Simulation summary

With GGA-PBEsol, we obtain for the (101) facet of Pt1 Ta2 (No. 140) (film 12.0 angstroms in thickness) an E_surf of 2.82 J m⁻².

Calculations on the (11-20) facet of Ca1 F6 Ga1 Li1 (No. 149) (film 7.6 angstroms in thickness) with r²SCAN yield an E_surf of 0.78 J m⁻².

With vdW-DF3-opt2, we obtain for the (11-20) surface of Zr2Ni3CuGa2 (P3m1) (10.2 Å film) (remark: doubtful: it includes the strain energy of another functional's geometry) an E_surf of 2.09 J m⁻².

Calculations on the (100) facet of Bi1 La1 O3 (No. 62) (film 6.5 angstroms in thickness) with MACE-MPA-0 (machine-learned potential) yield an E_surf of 0.61 J m⁻².

Calculations on the (110) facet of Ag1 Ga1 Zn2 (No. 123) (film 4.8 angstroms in thickness) with HISS (remark: doubtful: it includes the strain energy of another functional's geometry) yield an E_surf of 0.48 J m⁻².

Calculations on the (010) facet of Cu2 Si1 Te3 (No. 9) (film 12.5 angstroms in thickness) with MACE-MPA-0 (machine-learned potential) yield an E_surf of 0.32 J m⁻².

Calculations on the (010) surface of BaPdO3 (C2/m) (5.6 Å film) with HISS (remark: doubtful: it includes the strain energy of another functional's geometry) yield an E_surf of 0.73 J m⁻².

With EAM (force field), we obtain for the (11-20) facet of Co1 Cu6 Ni1 (No. 160) (film 5.0 angstroms in thickness) an E_surf of 1.83 J m⁻².